Relaxed structures from a DFT study of SiH3SiH2SiH2 adsorbed on Si-terminated C54-TiSi2(111) precovered with 1.7 C6H6 per nm²

They can include metastable forms and reference structures, such as a clean host or a free molecule. Learned potentials proposed many of the starting structures, and made any amorphous part.

A slab (C18H25Si67Ti32), relaxed in rev-vdW-DF2 with the first 40 atoms held:
142
Lattice="13.9682 0 0 -5.9337 13.0041 0 0 0 25" pbc="T T F"
Si 10.981 0.555 6
Si 1.509 2.181 6
Si 6.006 3.806 6
Si 10.502 5.432 6
Si 1.03 7.057 6
Si 5.526 8.683 6
Si -3.946 10.308 6
Si 0.551 11.934 6
Si 8.08 1.548 6.934
Si -1.392 3.174 6.934
Si 3.104 4.799 6.934
Si 7.601 6.425 6.934
Si -1.871 8.05 6.934
Si 2.625 9.676 6.934
Si 7.122 11.301 6.934
Si -2.35 12.927 6.934
Ti 13.449 0.798 7.256
Ti 3.977 2.423 7.256
Ti 8.473 4.049 7.256
Ti -0.999 5.674 7.256
Ti 3.498 7.3 7.256
Ti 7.994 8.925 7.256
Ti -1.478 10.551 7.256
Ti 3.019 12.176 7.256
Ti 6.051 0.165 8.19
Ti 10.548 1.791 8.19
Ti 1.076 3.416 8.19
Ti 5.572 5.042 8.19
Ti 10.068 6.667 8.19
Ti 0.597 8.293 8.19
Ti 5.093 9.918 8.19
Ti -4.379 11.544 8.19
Si 1.948 1.04 8.512
Si 6.445 2.666 8.512
Si 10.941 4.291 8.512
Si 1.469 5.917 8.512
Si 5.965 7.542 8.512
Si -3.506 9.168 8.512
Si 0.99 10.793 8.512
Si 5.486 12.419 8.512
Si 3.048 8.607 9.449
Si 8.499 0.46 9.451
Si 13 2.078 9.454
Si 3.529 3.708 9.464
Si 8.029 5.335 9.451
Si -1.447 6.958 9.456
Si 7.55 10.207 9.457
Si -1.926 11.839 9.452
Si 4.341 1.295 9.733
Si 8.839 2.92 9.733
Si -0.651 4.546 9.73
Si 8.352 7.796 9.73
Si -1.116 9.426 9.732
Si 3.379 11.062 9.74
Si 7.871 12.673 9.736
Si 3.838 6.199 9.758
Si 10.905 0.667 10.533
Si 1.436 2.294 10.532
Si 5.983 3.907 10.509
Si 10.426 5.541 10.543
Si 0.986 7.178 10.512
Si 5.443 8.786 10.525
Si -4.009 10.425 10.537
Si 0.484 12.042 10.542
Ti 6.817 1.531 11.137
Ti 11.31 3.152 11.129
Ti 1.825 4.777 11.126
Ti 6.344 6.401 11.137
Ti -3.147 8.035 11.124
Ti 5.859 11.284 11.144
Ti -3.615 12.915 11.136
Ti 1.361 9.654 11.155
Ti 13.36 0.941 11.894
Ti 3.898 2.549 11.895
Ti 8.4 4.199 11.878
Ti -1.095 5.811 11.896
Ti 7.949 9.072 11.882
Ti -1.568 10.701 11.883
Ti 2.923 12.337 11.903
Ti 3.409 7.468 11.999
Si 4.686 0.219 12.257
Si 9.19 1.861 12.281
Si -0.289 3.476 12.27
Si 4.17 5.072 12.345
Si 8.701 6.733 12.274
Si -0.801 8.369 12.266
Si 3.728 10.013 12.279
Si 8.23 11.614 12.269
Si 1.039 6.975 12.85
Si 11.07 0.483 12.894
Si 1.596 2.102 12.892
Si 6.106 3.705 12.865
Si 10.583 5.34 12.901
Si 5.658 8.701 12.861
Si -3.852 10.229 12.898
Si 0.627 11.839 12.901
H 3.375 7.575 14.044
Si 3.987 6.19 14.417
H 7.156 6.285 15.021
H 2.895 5.606 15.268
H -1.703 9.91 15.384
H -2.95 7.765 15.521
H 7.796 2.677 15.635
H -3.81 11.867 15.604
Si 5.886 6.643 15.728
C -1.878 7.787 15.734
C -1.176 8.992 15.654
H -1.397 12.474 15.653
C 3.778 0.237 15.826
H 7.229 0.26 15.84
C 8.586 1.94 15.793
H 10.165 3.414 15.766
H 4.735 9.628 15.776
H 0.748 9.962 15.826
C -3.509 12.899 15.8
C 8.27 0.584 15.904
C 9.918 2.354 15.867
C 0.197 9.021 15.903
H 0.395 0.609 15.972
C 1.454 0.877 16.006
H 7.151 9.607 16.008
C 10.932 1.413 16.053
C 4.161 1.558 16.067
H 11.974 1.738 16.107
H 5.22 1.825 16.086
H -1.751 5.665 16.121
C -1.205 6.609 16.067
C 3.35 12.645 16.087
C 10.615 0.055 16.163
C 0.87 7.843 16.235
H 3.105 11.583 16.161
C 1.837 2.199 16.252
C 3.192 2.538 16.287
C 0.168 6.637 16.317
H 5.476 12.321 16.299
H 1.077 2.968 16.412
H 1.945 7.865 16.429
Si 5.89 8.906 16.4
H 3.492 3.569 16.48
H 0.697 5.716 16.571
H 5.779 5.77 16.947
H 5.731 9.002 17.886

A slab (C18H25Si67Ti32), relaxed in rev-vdW-DF2 with the first 40 atoms held:
142
Lattice="13.9682 0 0 -5.9337 13.0041 0 0 0 25" pbc="T T F"
Si 10.981 0.555 6
Si 1.509 2.181 6
Si 6.006 3.806 6
Si 10.502 5.432 6
Si 1.03 7.057 6
Si 5.526 8.683 6
Si -3.946 10.308 6
Si 0.551 11.934 6
Si 8.08 1.548 6.934
Si -1.392 3.174 6.934
Si 3.104 4.799 6.934
Si 7.601 6.425 6.934
Si -1.871 8.05 6.934
Si 2.625 9.676 6.934
Si 7.122 11.301 6.934
Si -2.35 12.927 6.934
Ti 13.449 0.798 7.256
Ti 3.977 2.423 7.256
Ti 8.473 4.049 7.256
Ti -0.999 5.674 7.256
Ti 3.498 7.3 7.256
Ti 7.994 8.925 7.256
Ti -1.478 10.551 7.256
Ti 3.019 12.176 7.256
Ti 6.051 0.165 8.19
Ti 10.548 1.791 8.19
Ti 1.076 3.416 8.19
Ti 5.572 5.042 8.19
Ti 10.068 6.667 8.19
Ti 0.597 8.293 8.19
Ti 5.093 9.918 8.19
Ti -4.379 11.544 8.19
Si 1.948 1.04 8.512
Si 6.445 2.666 8.512
Si 10.941 4.291 8.512
Si 1.469 5.917 8.512
Si 5.965 7.542 8.512
Si -3.506 9.168 8.512
Si 0.99 10.793 8.512
Si 5.486 12.419 8.512
Si 8.017 5.326 9.446
Si 8.503 0.448 9.455
Si 13.009 2.08 9.452
Si 3.526 3.705 9.457
Si -1.456 6.967 9.452
Si 3.055 8.578 9.458
Si 7.549 10.203 9.458
Si -1.923 11.835 9.453
Si 4.34 1.293 9.738
Si 8.831 2.92 9.724
Si 3.857 6.165 9.726
Si 8.354 7.79 9.717
Si -1.114 9.426 9.739
Si 3.38 11.041 9.735
Si 7.875 12.668 9.734
Si -0.646 4.553 9.757
Si 10.912 0.652 10.531
Si 0.938 7.164 10.53
Si 5.462 8.791 10.541
Si -4.007 10.422 10.548
Si 0.479 12.04 10.535
Si 1.452 2.289 10.554
Si 5.921 3.91 10.558
Si 10.467 5.552 10.614
Ti 6.814 1.521 11.13
Ti 11.31 3.133 11.114
Ti 1.834 4.786 11.142
Ti 6.343 6.402 11.126
Ti -3.14 8.037 11.115
Ti 1.367 9.652 11.14
Ti 5.862 11.277 11.14
Ti -3.611 12.904 11.141
Ti 13.37 0.913 11.902
Ti 3.886 2.558 11.895
Ti 8.351 4.143 11.891
Ti 3.442 7.431 11.884
Ti 7.942 9.02 11.896
Ti -1.558 10.703 11.899
Ti 2.935 12.292 11.894
Ti -1.095 5.793 12.002
Si 9.192 1.811 12.247
Si -0.279 3.435 12.23
Si 4.227 5.086 12.241
Si 8.817 6.651 12.206
Si 8.244 11.568 12.244
Si 4.696 0.223 12.281
Si -0.763 8.364 12.272
Si 3.753 9.964 12.28
Si 11.07 0.439 12.895
Si 1.603 2.061 12.921
Si 6.087 3.672 12.929
Si 1.163 7.021 12.873
Si 5.639 8.573 12.896
Si -3.843 10.187 12.909
Si 0.646 11.849 12.896
Si 10.479 4.941 13.001
H -0.709 5.846 13.969
Si -2.057 5.512 14.706
H -2.564 8.596 15.125
H 8.078 6.918 15.259
H 3.35 4.043 15.463
H 7.002 10.226 15.455
H -1.646 4.35 15.563
H 5.182 5.728 15.578
H 5.044 1.804 15.685
C 3.122 5.083 15.709
H 4.61 10.862 15.735
C 6.734 11.259 15.692
H -5.187 11.949 15.673
H 3.044 0.327 15.767
C 5.164 0.73 15.844
C 4.148 6.029 15.769
C 7.733 12.228 15.811
H 7.319 0.834 15.926
H 1 4.728 15.891
C 1.802 5.469 15.943
Si -2.792 7.364 15.946
C 5.395 11.615 15.852
C -1.892 12.904 15.893
C 6.442 0.184 15.982
C 13.327 0.549 16.094
C 3.853 7.361 16.069
H 4.658 8.098 16.122
H -2.614 10.879 16.114
C -1.737 11.529 16.082
C 5.054 12.941 16.137
H 0.139 1.309 16.178
C 1.506 6.803 16.238
C -0.46 10.981 16.22
C 0.663 11.811 16.168
H 9.939 0.218 16.261
C 11.988 0.906 16.261
C 2.533 7.749 16.303
H 1.664 11.384 16.266
H 0.474 7.105 16.431
H -0.341 9.904 16.355
H 11.72 1.943 16.474
Si 8.9 7.142 16.488
H 2.302 8.791 16.535
H -1.998 7.502 17.213
H 8.411 8.379 17.176
H 8.724 5.978 17.409

A slab (C18H25Si67Ti32), relaxed in rev-vdW-DF2 with the first 40 atoms held:
142
Lattice="13.9682 0 0 -5.9337 13.0041 0 0 0 25" pbc="T T F"
Si 10.981 0.555 6
Si 1.509 2.181 6
Si 6.006 3.806 6
Si 10.502 5.432 6
Si 1.03 7.057 6
Si 5.526 8.683 6
Si -3.946 10.308 6
Si 0.551 11.934 6
Si 8.08 1.548 6.934
Si -1.392 3.174 6.934
Si 3.104 4.799 6.934
Si 7.601 6.425 6.934
Si -1.871 8.05 6.934
Si 2.625 9.676 6.934
Si 7.122 11.301 6.934
Si -2.35 12.927 6.934
Ti 13.449 0.798 7.256
Ti 3.977 2.423 7.256
Ti 8.473 4.049 7.256
Ti -0.999 5.674 7.256
Ti 3.498 7.3 7.256
Ti 7.994 8.925 7.256
Ti -1.478 10.551 7.256
Ti 3.019 12.176 7.256
Ti 6.051 0.165 8.19
Ti 10.548 1.791 8.19
Ti 1.076 3.416 8.19
Ti 5.572 5.042 8.19
Ti 10.068 6.667 8.19
Ti 0.597 8.293 8.19
Ti 5.093 9.918 8.19
Ti -4.379 11.544 8.19
Si 1.948 1.04 8.512
Si 6.445 2.666 8.512
Si 10.941 4.291 8.512
Si 1.469 5.917 8.512
Si 5.965 7.542 8.512
Si -3.506 9.168 8.512
Si 0.99 10.793 8.512
Si 5.486 12.419 8.512
Si 8.513 0.482 9.449
Si -1.458 6.951 9.449
Si 3.039 8.601 9.445
Si 7.553 10.202 9.444
Si -1.939 11.827 9.449
Si 13.003 2.074 9.46
Si 3.527 3.709 9.453
Si 8.021 5.336 9.451
Si 4.332 1.29 9.722
Si 8.84 2.933 9.729
Si -0.636 4.542 9.735
Si 3.857 6.181 9.747
Si 8.361 7.79 9.725
Si -1.132 9.421 9.707
Si 3.372 11.069 9.745
Si 7.875 12.668 9.734
Si 10.915 0.652 10.546
Si 1.44 2.283 10.532
Si 5.939 3.932 10.535
Si 5.467 8.773 10.517
Si -4.029 10.42 10.547
Si 0.511 12.077 10.546
Si 10.42 5.539 10.553
Si 0.994 7.164 10.602
Ti 6.801 1.556 11.114
Ti 11.306 3.147 11.138
Ti 1.836 4.77 11.149
Ti 6.34 6.407 11.148
Ti -3.138 8.032 11.12
Ti 1.345 9.661 11.113
Ti 5.88 11.263 11.111
Ti -3.607 12.904 11.142
Ti 13.381 0.911 11.901
Ti 3.908 2.527 11.886
Ti 8.382 4.182 11.895
Ti -1.097 5.771 11.898
Ti 7.942 9.055 11.869
Ti -1.582 10.632 11.901
Ti 3.429 7.397 11.973
Ti 2.954 12.281 12.001
Si 4.749 0.183 12.24
Si 9.185 1.839 12.243
Si 4.234 5.036 12.22
Si -0.697 8.281 12.182
Si 3.71 9.946 12.222
Si -0.278 3.437 12.264
Si 8.725 6.715 12.274
Si 8.239 11.584 12.29
Si 11.085 0.476 12.901
Si 1.611 2.079 12.894
Si 6.103 3.665 12.899
Si 10.596 5.301 12.914
Si 5.664 8.672 12.862
Si -3.853 10.189 12.918
Si 0.581 11.592 12.852
Si 1.029 6.718 13.014
H 1.821 12.363 13.56
H 3.881 7.285 13.866
Si 3.757 11.361 14.503
Si 2.513 7.455 14.649
H 5.194 11.067 14.847
H 0.998 10.109 15.243
H -2.579 6.88 15.445
Si 2.41 9.649 15.5
H 3.373 12.465 15.468
H 9.041 7.694 15.611
H 7.112 0.901 15.676
H 9.32 2.037 15.733
H 2.785 6.394 15.683
C -2.781 7.913 15.737
C 7.165 1.982 15.831
H 11.929 3.425 15.775
H 0.067 4.75 15.818
C 9.872 8.369 15.832
H 5.021 2.229 15.95
C 8.405 2.621 15.86
C -1.077 2.917 15.877
C 0.104 3.661 15.899
H -0.691 8.429 15.898
H 12.016 0.941 15.96
C 12.939 1.524 15.972
C 5.993 2.727 15.985
C 1.336 3.011 16.009
H 2.261 3.593 16.019
C 8.475 4.004 16.05
C -1.72 8.785 15.987
C 0.202 0.872 16.077
C 1.385 1.615 16.095
H 9.446 4.504 16.075
H -5.697 12.786 16.132
H 2.349 1.107 16.17
C 6.063 4.111 16.178
C 7.304 4.748 16.212
C -4.351 9.697 16.188
H 5.146 4.694 16.296
C -1.972 10.111 16.343
H 8.586 10.053 16.259
H 7.359 5.829 16.36
C -3.288 10.566 16.449
H -1.139 10.791 16.536
H -3.486 11.601 16.733
H 2.569 9.585 16.993

A slab (C18H25Si67Ti32), relaxed in rev-vdW-DF2 with the first 40 atoms held:
142
Lattice="13.9682 0 0 -5.9337 13.0041 0 0 0 25" pbc="T T F"
Si 10.981 0.555 6
Si 1.509 2.181 6
Si 6.006 3.806 6
Si 10.502 5.432 6
Si 1.03 7.057 6
Si 5.526 8.683 6
Si -3.946 10.308 6
Si 0.551 11.934 6
Si 8.08 1.548 6.934
Si -1.392 3.174 6.934
Si 3.104 4.799 6.934
Si 7.601 6.425 6.934
Si -1.871 8.05 6.934
Si 2.625 9.676 6.934
Si 7.122 11.301 6.934
Si -2.35 12.927 6.934
Ti 13.449 0.798 7.256
Ti 3.977 2.423 7.256
Ti 8.473 4.049 7.256
Ti -0.999 5.674 7.256
Ti 3.498 7.3 7.256
Ti 7.994 8.925 7.256
Ti -1.478 10.551 7.256
Ti 3.019 12.176 7.256
Ti 6.051 0.165 8.19
Ti 10.548 1.791 8.19
Ti 1.076 3.416 8.19
Ti 5.572 5.042 8.19
Ti 10.068 6.667 8.19
Ti 0.597 8.293 8.19
Ti 5.093 9.918 8.19
Ti -4.379 11.544 8.19
Si 1.948 1.04 8.512
Si 6.445 2.666 8.512
Si 10.941 4.291 8.512
Si 1.469 5.917 8.512
Si 5.965 7.542 8.512
Si -3.506 9.168 8.512
Si 0.99 10.793 8.512
Si 5.486 12.419 8.512
Si 3.526 3.729 9.445
Si 3.05 8.589 9.448
Si -1.93 11.865 9.439
Si 8.511 0.455 9.451
Si 12.997 2.083 9.454
Si 8.029 5.329 9.46
Si -1.449 6.962 9.456
Si 7.541 10.206 9.454
Si 4.331 1.324 9.732
Si 8.833 2.919 9.742
Si -0.634 4.547 9.736
Si 3.866 6.181 9.736
Si 8.347 7.794 9.727
Si -1.131 9.446 9.736
Si 3.384 11.045 9.73
Si 7.863 12.674 9.726
Si 10.907 0.668 10.54
Si 1.444 2.301 10.546
Si 5.941 3.913 10.541
Si 10.435 5.535 10.539
Si 0.995 7.163 10.529
Si 5.446 8.792 10.544
Si -4.005 10.422 10.521
Si 0.491 12.025 10.515
Ti 6.827 1.511 11.122
Ti 11.314 3.157 11.138
Ti 6.333 6.405 11.133
Ti -3.156 8.029 11.123
Ti 1.38 9.654 11.145
Ti 5.852 11.283 11.126
Ti -3.641 12.903 11.102
Ti 1.842 4.78 11.16
Ti 13.372 0.932 11.892
Ti 8.395 4.176 11.91
Ti -1.078 5.801 11.896
Ti 3.415 7.447 11.895
Ti 7.897 9.053 11.891
Ti 2.962 12.32 11.877
Ti 3.893 2.549 11.953
Ti -1.555 10.673 11.994
Si 4.654 0.23 12.231
Si 8.708 6.715 12.25
Si -0.771 8.318 12.176
Si 9.191 1.849 12.284
Si -0.274 3.455 12.254
Si 4.225 5.107 12.255
Si 3.741 9.981 12.288
Si 8.229 11.598 12.258
Si 11.082 0.458 12.895
Si 1.594 2.066 12.911
Si 6.089 3.697 12.896
Si 10.591 5.353 12.902
Si 1.108 6.974 12.895
Si 5.613 8.601 12.912
Si -3.9 10.166 12.856
Si 0.664 11.93 12.859
H -1.114 9.695 13.507
Si 4.341 1.682 14.513
Si -1.689 10.708 14.791
H 5.776 1.521 14.971
H -4.094 12.692 14.973
H 6.625 6.395 15.131
H 11.398 3.176 15.168
H -0.827 4.949 15.173
H 8.401 8.133 15.285
H 3.83 2.794 15.401
H -0.326 10.694 15.443
H 3.102 11.381 15.409
Si -2.66 12.761 15.411
H 1.527 9.461 15.476
H -2.449 9.595 15.468
C 12.387 2.967 15.583
C -0.598 3.959 15.577
C 7.599 6.143 15.556
C 8.598 7.116 15.635
C 2.581 9.307 15.717
C 3.468 10.386 15.677
H 7.071 4.082 15.94
H 5.516 11.031 15.93
C 7.852 4.843 15.999
C 4.818 10.191 15.974
H 11.9 0.931 16.119
C 12.672 1.705 16.11
C 0.676 3.684 16.08
H 1.452 4.454 16.059
C 9.855 6.788 16.148
H 2.346 7.194 16.098
C 3.042 8.036 16.063
H -3.331 7.547 16.203
C 5.279 8.918 16.322
C 4.39 7.841 16.37
C 9.108 4.515 16.515
C -0.029 1.435 16.628
C 0.958 2.423 16.609
C 10.109 5.486 16.588
H 6.332 8.765 16.567
H 4.749 6.849 16.651
H 9.307 3.499 16.862
H -2.659 12.812 16.918
H 0.195 0.45 17.043
H 1.95 2.212 17.012
H 11.089 5.228 16.992
